Crystal; Symmetry; Method; Wavelength (dip in reflectance) [nm]; Reflectance (dip in reflectance) [%]
tetragonal Pt₃ZnAl₂; P4/mmm, no. 123; DFT (r2SCAN); 520; 44
CaMg2Pd2As2; R-3m; DFT (r2SCAN); 400; 31
tetragonal La₂Zn₅Si₃; P4mm, no. 99; DFT (r2SCAN); 740; 53
orthorhombic Mg₆PdIn₅; Cmmm, no. 65; DFT (r2SCAN); 650; 74